Computed values

1. a-SiO2 (4.1 OH/nm²), reaction O-H* + HfCl4 → O-HfCl3* + HCl at a full inhibitor layer of methanesulfonic acid (bound by MeSO3H + OH* → CH3SO3* + H2O; 3.4 per nm²), 1.45 nm² slab cell, gas phase at 10 Pa: transition-state theory on ωB97M-V//r²SCAN+rVV10 (remark: not checked against measurements; one patch of a glass that a learned potential made; the slab has a lower form; with estimated vibrations) log10(k/s⁻¹) from the adsorbed state at 250 °C -2.4